copper (Cu) (Fm$\bar{3}$m, cubic), Mn_Cu–Ru_Cu defect pair, separated by 3.57 Å, their lattice sites by 3.57 Å, 4 host atoms adjacent to both, 108-site supercell
functional: DFT-r2SCAN
nearest Ru–Cu separation: 2.56 angstrom
offset Δr(Ru) from the lattice site: 0.00 angstrom